## Si(OH)$_3$–OSiH$_3$ + H2O (aqueous Si–O cleavage assisted by H$_3$PO$_4$, SiO$_2$ cluster model), associative pathway, 3 additional explicit waters, etchant concentration 1 mol/L
r²SCAN-D4/SMD//B3LYP-D4 results
remark: this method missed its lab check; the change with temperature is unreliable
log10 of the Eyring rate per bond in s⁻¹ (80 °C, 1 mol/L of etchant): 0.2
log10 of the Eyring rate per bond in s⁻¹ (160 °C, 1 mol/L of etchant): 0.4

## amorphous In-Zn oxide (In:Zn = 1:3), O atom (neighbours Zn at 1.89 Å (which has 3 O), Zn at 2.07 Å (4 O), In at 2.17 Å (6 O), In at 2.26 Å (5 O); 2.56 Å from the defect) at an O vacancy (charge +2; the missing O was bonded to 1 In and 3 Zn; nearest metals Zn at 2.2 Å, Zn at 2.2 Å, In at 2.6 Å, Zn at 2.6 Å and Zn at 3.5 Å)
LAK on r²SCAN geometries results
remark: such values missed their lab check; a learned potential made the glass
quadrupole coupling C_Q of ¹⁷O: -3.07 MHz
field-gradient asymmetry η: 0.53

## amorphous SiO2 of ordinary density, built by bond switching, one NO molecule
transition-state theory on r²SCAN+rVV10 results
remark: not checked against measurements; the glass is a bond-switching model; the search can miss sites where the gas takes an electron or reacts; uncertain by an order of magnitude or more; a real film may be far more permeable; in some cells one of the path's saddles is unconfirmed, so the barrier may be too low
log10 of the permeability in mol/(m s Pa) (dilute gas, 25 °C, median over 5 cells): -22.8
log10 of the permeability in mol/(m s Pa) (dilute gas, 200 °C, median over 5 cells): -20.1
log10 of the permeability in mol/(m s Pa) (dilute gas, 400 °C, median over 5 cells): -18.7
log10 of the permeability in mol/(m s Pa) (dilute gas, 900 °C, median over 5 cells): -17.1

## Mg and Ge co-doped wurtzite GaN (12.5% and 12.5% of cation sites, respectively), stress-free, single Ga$_{36}$Mg$_6$Ge$_6$N$_{48}$ special quasirandom structure, lowest-barrier path found without constraints for polarization reversal in 48 formula units
r2SCAN results
remark: not checked against measurements
switching barrier: 99.5 meV per formula unit

## a-InGaO (In:Ga = 1:1), O atom (neighbours Ga at 1.92 Å (which has 5 O), In at 2.11 Å (5 O), In at 2.23 Å (6 O), In at 2.40 Å (4 O); 2.73 Å from the defect) at an O vacancy (charge 0; the missing O was bonded to 2 In and 1 Ga; nearest metals Ga at 1.6 Å, In at 2.0 Å, In at 2.3 Å, In at 3.6 Å and In at 3.7 Å), 1 eV smearing, energy calibration from the experimental ZnO peak position
LAK with a full core hole on r²SCAN geometries results
remark: not checked against measurements; a learned potential made the glass
peak cross-section of the O K-edge absorption (1st of 2 peaks): 1.04 Mb
peak cross-section of the O K-edge absorption (2nd of 2 peaks): 0.63 Mb

## gas-phase WO$_2$Cl$_2$ + (CH$_3$)$_3$CNH$_2$ ⟶ WO$_2$((CH$_3$)$_3$CNH)Cl + HCl
PW6B95-D3(BJ)//ωB97X-D3(BJ) results
remark: the same calculation in ωB97M-V missed its lab check on transition metals' reaction enthalpies
reaction enthalpy at 298 K: 10.9 kJ/mol

## gas-phase reaction MoOF4 + SiCl(OSiH3)3 → Mo(OSi(OSiH3)3)ClF4, second reactant: a molecular model of a chloride; surface modeled: silica
transition-state theory with Eckart tunneling on PW6B95-D3(BJ)//ωB97X-D3(BJ) results
remark: not checked against measurements
log10 of the rate constant in cm³ molecule⁻¹ s⁻¹ (100 °C, high-pressure limit): -31.5
log10 of the rate constant in cm³ molecule⁻¹ s⁻¹ (200 °C, high-pressure limit): -28.2
log10 of the rate constant in cm³ molecule⁻¹ s⁻¹ (300 °C, high-pressure limit): -26.1
log10 of the rate constant in cm³ molecule⁻¹ s⁻¹ (400 °C, high-pressure limit): -24.5

## surface reaction SiH$_3$N(CH$_3$)$_2$* → SiH$_2$N(CH$_3$)$_2$* + H* over PtSi(011), Si-terminated, axes b < a < c, with a preadsorbed Pt density of 17.7 per nm², cell cross-section 1.58 nm^2
harmonic transition-state theory on rev-vdW-DF2 results
remark: this method missed its lab check on clean surfaces' barriers; the saddle has no imaginary mode on a rigid slab; may be too fast, as any rise to the separated fragments isn't counted
log10 of the reaction probability per collision from the gas (300 °C): 0.0

## a single Mo adatom on Al(111) under 1.5% of biaxial tension
transition-state theory on RPBE with r²SCAN+rVV10's prefactor results
remark: not checked against measurements; functionals disagree on its spin; the prefactor is assumed, and may be tenfold off
rate per path of exchange with a surface atom (25 °C): 5.8e+10 s⁻¹
rate per path of exchange with a surface atom (100 °C): 1.3e+11 s⁻¹

## antipolar orthorhombic (Pbca) HfO$_2$ doped with 12.5 cat.% Y, charge-compensated by oxygen vacancies on 3.12% of the O sites, epitaxial constraint: polar phase (001), biaxial strain -2%, orientation of lowest energy for this phase, 1 SQS, Hf$_{28}$Y$_4$O$_{62}$
HSE06 on r²SCAN+rVV10 geometries results
remark: not checked against measurements
energy relative to the polar Pca21 film: -39.5 meV per formula unit

## a-InGaO (In:Ga = 1:2), O atom (bonded to 1 In and 2 Ga at 1.86 to 2.08 Å), defect-free, melt-quenched sample 4
r2SCAN results
remark: such values missed their lab check; a learned potential made the glass
quadrupole coupling C_Q of ¹⁷O: 4.16 MHz
field-gradient asymmetry η: 0.23

## amorphous oxide with a metal composition of In:Ga:Zn = 2:1:2, Ga atom (bonded to 4 O; 3.58 Å from the defect) at an O vacancy holding one H (charge +1; as H on metal; the missing O was bonded to 2 In and 1 Zn; nearest metals In at 2.0 Å, Zn at 2.1 Å, In at 2.1 Å, Zn at 2.9 Å and Ga at 3.6 Å)
r2SCAN results
remark: such values missed their lab check; a learned potential made the glass
quadrupole coupling C_Q of ⁷¹Ga: 21.4 MHz
field-gradient asymmetry η: 0.52

## a-GaZnO (Ga:Zn = 1:1), O atom (bonded to 1 Ga and 3 Zn; 3.03 Å from the defect) at an O vacancy (charge +2; the missing O was bonded to 2 Ga and 2 Zn; nearest metals Ga at 2.2 Å, Zn at 2.4 Å, Zn at 2.5 Å, Ga at 2.6 Å and Ga at 3.2 Å)
r2SCAN results
remark: not checked against measurements; a learned potential made the glass; without the cell's charged background, about 0.2 eV higher per unit of positive charge; with the core hole its sign may differ
initial-state O 1s binding-energy shift (relative to its element's mean in the defect-free film): 0.47 eV
initial-state O 1s binding-energy shift (relative to the same atom without the defect): 0.22 eV

## monoclinic gallium(III) oxide, carbon substitutional on oxygen adjacent to a titanium substitutional on gallium (CO–TiGa), +1 charge state, on the oxygen site coordinated by 3 Ga at 1.84 to 1.94 Å and the gallium site coordinated by 6 O at 1.94 to 2.07 Å
r2SCAN results
Bader charge of O (mean over 2 atoms 2.2 Å from the defect's centre, the lower in value of 2 sorts there): -1.30 e
Bader charge of O (one atom 2.2 Å from the defect's centre, the higher in value of 2 sorts there): -1.16 e
Bader charge of O (mean over 2 atoms 2.4 Å from the defect's centre): -1.26 e
Bader charge of Ga (mean over 2 atoms 2.5 Å from the defect's centre): 1.71 e
Bader charge of O (one atom 2.9 Å from the defect's centre): -1.29 e
Bader charge of Ga (mean over 2 atoms 3.0 Å from the defect's centre): 1.90 e

## wurtzite gallium nitride (space group P6$_3$mc), strontium substitutional on gallium (SrGa), charge 0, spin 1/2, about Cs symmetry, nucleus: Ga with 4 N at 1.93 to 1.95 Å, 3.29 Å from the atom with the most spin
HSE06 results
remark: the isotropic part lacks core polarization
principal ⁶⁹Ga hyperfine value (smallest in size): -5.93 MHz
principal ⁶⁹Ga hyperfine value (middle in size): -7.33 MHz
principal ⁶⁹Ga hyperfine value (largest in size): -7.90 MHz

## monoclinic zirconium dioxide, nitrogen substitutional on oxygen adjacent to a nitrogen substitutional on oxygen (NO–NO), charge -1, spin 1/2, on the O site with 4 Zr at a mean 2.21 Å and the O site with 4 Zr at a mean 2.21 Å, about Ci symmetry, nucleus: O with 3 Zr at 2.04 to 2.13 Å, 2.97 Å from the atom with the most spin, mean of 2 alike
PBEsol on HSE06 geometries results
remark: this charge is never the stable one
isotropic ¹⁷O hyperfine coupling a: -2.75 MHz
axial ¹⁷O hyperfine coupling b (A∥ = a + 2b): -1.53 MHz
quadrupole coupling eQVzz/h of ¹⁷O: -0.43 MHz
net spin on the atom (in its Voronoi cell): 0.008 electrons

## amorphous oxide with a metal composition of In:Ga:Zn = 5:1:6, 15 O atoms (those within 4 Å of the defect) at an O vacancy holding one H (charge +1; as H on metal; the missing O was bonded to 3 In; nearest metals In at 2.1 Å, In at 2.3 Å, In at 2.5 Å, Zn at 3.4 Å and In at 3.5 Å)
r2SCAN results
remark: not checked against measurements; a learned potential made the glass; without the cell's charged background, about 0.2 eV higher per unit of positive charge
mean initial-state O 1s binding-energy shift (relative to the same atoms without the defect): 0.13 eV

## Si$_{0.5}$Ge$_{0.5}$(100)-p(2×2) (clean, asymmetric-dimer model), Cl atom (bonded to Si, and to Si of the surface) of intact adsorbed SiMe3Cl, coverage 0.82 × 10¹⁴ cm⁻²
r²SCAN on r²SCAN+rVV10 geometries results
remark: one random arrangement of the alloy; at best metastable, as a reacted form is lower
Bader charge of Cl (ground state): -0.76 e
Bader charge of Cl (with the core hole, counting its charge): -0.08 e
adsorbate's gain of Bader electrons with the core hole (which overstates the charge transfer): 0.19

## SiO$_2$ on pseudomorphic Si$_{0.5}$Ge$_{0.5}$(001) with the in-plane lattice constant of Si, Si dangling bond (backed by two Si and one Ge, a centre of the Pb family) near the interface, 0.9 Å into the Si0.5Ge0.5 from interface 1, total charge 0, reaction: Si-F + H2O → Si-OH + HF
HISS results
remark: one path at one site in one model; the reactants have a lower arrangement; not checked against measurements
energy of the initial state relative to the neutral passivated site alone and H2O in the gas: 0.16 eV

## SiO$_2$/4H-SiC (polar faces), C atom (bonded to 1 H at 1.09 Å and 3 Si at 1.85 to 1.86 Å; bonded to the added H; 3.9 Å into the 4H-SiC from the interface at the Si face (0001) of 4H-SiC) at a Si vacancy with added 2 H (charge -1; spin moment 1 μB; 3.4 Å into the 4H-SiC from the interface at the Si face (0001) of 4H-SiC) in a stack
PBEsol ΔSCF on HSE06 geometries results
remark: atoms' shifts narrowly missed their lab check; one small model of the interface
initial-state part of the C 1s shift (relative to the same atom without the defect): -0.78 eV
final-state (screening) part of the C 1s shift (relative to the same atom without the defect): 0.26 eV

## reaction SiCl4* → SiCl3* + Cl* on Si-terminated IrSi(011) (axes b < a < c) precovered with 7.6 Cl per nm², cell cross-section 1.57 nm^2
harmonic transition-state theory on optB88-vdW//rev-vdW-DF2 results
remark: the same calculation in rev-vdW-DF2 missed its lab check on clean surfaces' barriers; the barrier may be too high, as the path starts above the reactants' lowest state; the layer rearranges into a higher form than its reference, and a lower one may exist; may be too fast, as any rise to the separated fragments isn't counted
log10 of the forward rate constant in s⁻¹ (200 °C): -15.7
log10 of the forward rate constant in s⁻¹ (300 °C): -10.9
log10 of the forward rate constant in s⁻¹ (400 °C): -7.5
log10 of the reaction probability per collision from the gas (300 °C, if the layer doesn't block it): -22.8

## uncoated Cu$_2$O(111) substrate, ordered monolayer of the carboxylic acid C7HF5O2 (R-COOH → RCOO* + H*, R = pentafluorophenyl, H* on a surface anion), grafting density 3.23 molecules/nm², 2 per simulation cell
BEEF-vdW on rev-vdW-DF2 geometries results
remark: this kind of calculation missed its lab check; such changes were mostly too negative; a non-stoichiometric surface may be more stable; includes a rearrangement of the surface
change in work function on coating (the step in the vacuum level, with no band bending): 0.81 eV

## GaAs (F-43m) with 6.25% of the As atoms replaced by Sn (1.4×10²¹ cm⁻³), periodic dopants in charge state q = 0, undoped lattice parameters from r2SCAN, w/o SOC
HSE06 on r²SCAN geometries results
remark: this method missed its lab check
calculated change in the band gap on doping (between the host-like band edges): -0.204 eV

## reaction Rh(acac)(cod)* → Rh(cyclo[CH2CH2CHCHCH2CHCHCH])(acac)* + H* on Rh(211) precovered with 11.2 B per nm², 1.78 nm² cell, acac: acetylacetonate, cod: 1,5-cyclooctadiene
r²SCAN+rVV10//rev-vdW-DF2 results
remark: the same calculation in rev-vdW-DF2 missed its lab check on clean surfaces' barriers; the surface itself rearranges; the barrier may be far too high, as the path may not begin at the reactant's lowest pose; the slab's lower magnetic state isn't used
activation barrier from the adsorbed reactant: 0.90 eV

## wurtzite aluminum nitride, carbon substitutional on nitrogen adjacent to a missing aluminum atom (CN–VAl), net spin moment: 0 μB for charge -2, 1 μB for charge -3, metastable defect configuration for charge -2
HISS results
remark: the pair isn't bound at some charges; this method missed its lab check
transition level above valence band (-2/-3): 3.52 eV
transition level below conduction band (-2/-3): 3.10 eV

## amorphous In-Ga-Zn oxide (In:Ga:Zn = 2:1:3), O atom (bonded to 3 In and 1 Zn; 3.59 Å from the defect) at interstitial H (charge -1; as a hydroxyl; nearest metals Zn at 2.5 Å, In at 2.7 Å, Zn at 2.7 Å, Zn at 2.8 Å and In at 3.1 Å)
LAK on r²SCAN geometries results
remark: such values missed their lab check; a learned potential made the glass; metals trap two of the electrons, and in HSE06 such forms are almost never as stable as charge +1; includes a lasting rearrangement of the glass
quadrupole coupling C_Q of ¹⁷O: 2.03 MHz

## near-interface Ga dangling bond with three N back-bonds at SiO$_2$ on both polar faces of Al$_{0.25}$Ga$_{0.75}$N, 0.6 Å into the Al0.25Ga0.75N from interface 1, the metal face, (0001), of Al0.25Ga0.75N against SiO2, total charge 0, reaction: among the atoms of Ga-H + HF, a step that breaks Ga-H and F-H and forms Al-F and H-H
RPBE results
remark: one path at one site in one model; a more direct path may be much lower; an end point may not be fully relaxed; not checked against measurements
reverse barrier: 0.78 eV

## fluorinated m-HfO$_2$(001), 7.6 F nm⁻² in bridging sites, recoil ejection of Hf from the surface, kick 25° from the outward normal at a random open azimuth to the Hf atom, which has 4 Hf-O and 2 Hf-F bonds to the surface and lies 1.13 Å below the highest atom, 1.06 nm² cell at 0 K
r2SCAN results
remark: on a coarse k-mesh that may miss the band edges
calculated band gap of the slab (before the kick): 4.82 eV

## N diffusion along the Σ7 (0001) twist grain boundary in hcp Ru
r2SCAN results
remark: this method missed its lab check
activation energy including any defect formation (along [3-1-20]): 1.66 eV
activation energy including any defect formation (along [-15-40]): 1.66 eV
activation energy in the easiest direction minus the bulk's: 0.65 eV
activation energy in the easiest direction minus the bulk's, plus the segregation energy: -0.85 eV

## InN:S (P6_3mc, N_S = 4.5×10²⁰ cm⁻³, substitutional on 1.39% of the N sublattice), neutral dopants arranged periodically, cell fixed to the undoped r2SCAN cell
r2SCAN results
remark: the same calculation in HSE06 missed its lab check
change from spin-orbit coupling in the optical effective mass (undoped host with as many electrons in rigid bands): 0.0 %

## the aqueous equilibrium [Au(C3H3O4)(OH)(H2O)2]⁺ ⇌ [Au(C3H2O4)(OH)(H2O)] + H2O + H⁺, ligand, in any protonation state: malonate
r²SCAN-D4/SMD//B3LYP-D4 with 12 explicit outer waters results
remark: the same calculation in ωB97M-V/SMD missed its lab check; the method's mean absolute error on like measurements is 2.6 log units
pKa at 25 °C: -0.4

## amorphous Ga-Zn oxide (Ga:Zn = 1:2), Ga atom (neighbours O at 1.80, 1.83, 1.84 and 1.88 Å; nearest metal Ga at 3.05 Å), defect-free, quenched sample 3
r2SCAN results
remark: not checked against measurements; a learned potential made the glass
initial-state Ga 1s binding-energy shift (relative to its element's mean in the defect-free film): 0.29 eV